Simulation summary

We ran r2SCAN+rVV10 with HSE06 band edges on Zn(i) in ordered InAs0.25P0.75 (space group P-43m) (atomically ordered alloy) (remark: a lower state may be missing; a further charge may be stable) and found that its most positive thermodynamically stable charge state is 2 e and its lower limit of the stable charge states is 0.00 e.
We ran PBEsol ΔSCF on r2SCAN+rVV10 geometries on a Si atom (in C3H9Si; bonded to 3 C, and to O of the surface) of reacted SiHMe3 (split into C3H9Si (on O) and H (on Si)) on amorphous SiO2 after drying, with 1.4 free OH/nm² and exposed, strained Si centers (adsorbed at an areal density of 0.69/nm²) (remark: not checked against measurements; one small patch, and a learned potential made the glass; the surface is metastable, as it has a lower form; other products may be lower) and found that its core-level Si 2p3/2 binding-energy shift (relative to Si bonded to H and 3 C in gaseous SiHMe3) is 0.51 eV.
We ran r2SCAN+rVV10 on the reaction SiH2Cl2(g) → SiH2Cl* + Cl* (dissociative adsorption) at the two atoms of one dimer (bare Si and bare Si) on hydrogen-covered Si(001)-(2×1) surface, apart from the reaction site, with one arsenic atom directly underneath that site (2.36 nm² surface cell) and found that its R(Si-Si) in the transition-state geometry, new bond is 2.69 angstrom, its R(Cl-Si) in the transition-state geometry, new bond is 4.34 angstrom, its transition-state interatomic distance of the Si–Cl bond broken in the reaction is 2.10 angstrom and its lower bound on ν‡ (imaginary mode, absolute value) is 33 1/cm.
We ran r²SCAN on wurtzite-structure AlN containing 16.7 at.% calcium and 16.7 at.% hafnium relative to total cations ((0001) film, 0% biaxial strain, one Al32Ca8Hf8N48 SQS, single-domain) (remark: the same calculation in r2SCAN+rVV10 missed its lab check) and found that its out-of-plane d33,f of a substrate-clamped film is 7.18 pm/V.
We ran optB88-vdW//rev-vdW-DF2 on the reaction CH2CH* + O* → C2H2* + OH* on Pt(111) (remark: the same calculation in rev-vdW-DF2 missed its lab check) and found that its E_act vs. separately adsorbed reactants is 1.25 eV.
We ran ωB97M-V//ωB97X-D3(BJ) on the gas-phase dissociation Ru(CO)3(N2) → Ru(CO)3 + N2 (remark: not checked against measurements) and found that its bond dissociation energy at 0 K is 0.80 eV.
When HF-dosed hydroxylated m-HfO2(001), 7.6 bridging OH/nm² before dosing and 0.9 HF/nm² adsorbed (1.05 nm² surface cell) is calculated with r2SCAN+rVV10, the pre-modification mean Bader charge of surface Hf that becomes bonded to 1 added F is 2.69 e, the Q_Bader (mean, after modification) of surface Hf bonded to 1 added F is 2.76 e, the mean Hf–O back-bond length before modification, for back bonds that stay intact, surface Hf bonded to 1 of the added F is 2.093 angstrom and the mean bond distance from surface Hf carrying 1 added F to its back-bonded O neighbours, intact bonds, after modification is 2.174 angstrom.
We ran B2GP-PLYP-D3(BJ)//ωB97X-D3(BJ) on the gas-phase dissociation Si(CH2tBu)Cl3 → Si(CH2tBu)Cl2 + Cl (remark: not checked against measurements) and found that its bond dissociation energy at 0 K is 4.67 eV.
When the reaction Ru(dmpd)2* + O* → Ru(CH3C(CH)CHC(CH2)CH3)(dmpd)* + OH* on Ru(0001) (dmpd: 2,4-dimethylpentadienyl) is calculated with harmonic transition-state theory on rev-vdW-DF2 (remark: this method missed its lab check on barriers; a lower path, on which other bonds change too, may exist), the base-10 logarithm of the per-site forward rate constant in s⁻¹ at 200 °C and unit coverages is 2.7, the base-10 logarithm of the per-site forward rate constant in s⁻¹ at 300 °C and unit coverages is 4.6, the base-10 logarithm of the per-site forward rate constant in s⁻¹ at 400 °C and unit coverages is 5.9 and the log10 of the reverse rate constant in s⁻¹ at 300 °C, per site at unit coverages is -19.7.
We ran B3LYP-D4/C-PCM on the first intermediate in the aqueous cleavage of the Si-Si bond of SiH2(OH)-SiH3 (a cluster model of silicon) by OH⁻ (3 further explicit waters, etchant at 1 mol/L, associative path; at this point: adduct) and found that its distance between the central Si and the leaving Si is 2.370 angstrom.
We ran optB88-vdW//rev-vdW-DF2 on the reaction CHCHC(C)O* + O* → CCHC(C)O* + OH* on the Mo(321) surface (remark: the same calculation in rev-vdW-DF2 missed its lab check) and found that its E_act vs. separately adsorbed reactants is 1.32 eV.
When wurtzite GaN with 33.3% Lu on the cation sublattice ((0001) film, +1% biaxial strain, one Ga32Lu16N48 SQS, single-domain) is calculated with LDA (remark: the same calculation in r2SCAN+rVV10 missed its lab check), the out-of-plane d33,f of a substrate-clamped film is 10.13 pm/V.
We ran r2SCAN-D4//ωB97X-D3(BJ) on the gas-phase dissociative electron attachment e⁻ + P(tBu)Cl2 → P(tBu)Cl + Cl⁻ (remark: not checked against measurements) and found that its thermodynamic energy threshold E_thr at 0 K is -0.14 eV.
When the jump of one host Zr atom into a neighboring Zr vacancy in ZrSi (space group Cmcm) (3.38 Å jump with fractional vector -0.5, -0.21, -0.5) is calculated with PBEsol + a wind-force scattering model (remark: the same calculation in r2SCAN missed its lab check; its sign is often wrong in transition metals), the electromigration wind-force coefficient K, Z*_wind × ρ, with j parallel to the jump vector (negative = force in the direction of electron flow) is 168 micro-ohm cm.
We ran HSE06 on regular Al-O bond near the a-ZrO2/a-Al2O3 interface (1.0 Å into the amorphous Al2O3 from interface 1, total charge 0, reaction: among the atoms of Al-O + HF, a step that breaks Zr-F, Zr-F, O-Al, O-H and Al-O and forms O-H, Al-F and Al-F) (remark: one path at one site in one model; an end point may not be fully relaxed; not checked against measurements) and found that its ΔE_IS vs. neutral site + HF(g) is -0.05 eV and its energy of the reaction-path end point relative to the neutral site and HF at infinite separation is -0.28 eV.
We ran transition-state theory on PBE0-D3(BJ) on the gas-phase reaction SnMe3(OMe) → SnHMe3 + HCHO (remark: not checked against measurements) and found that its log10 of the HPL rate constant k∞ in s⁻¹ at 200 °C is -10.3, its log10 of the HPL rate constant k∞ in s⁻¹ at 300 °C is -6.2 and its log10 of the HPL rate constant k∞ in s⁻¹ at 400 °C is -3.4.